Calculated properties

| Formula | Space group | Case | Theory | Electronic band gap from the Hammer–Hansen–Nørskov (RPBE) functional [eV] |
|---|---|---|---|---|
| BaBeSi | P63/mmc, no. 194 | compare: mixture | RPBE | 0.00 |
| Li5AgO3 | C2/m, no. 12 | compare: mixture | RPBE | 2.45 |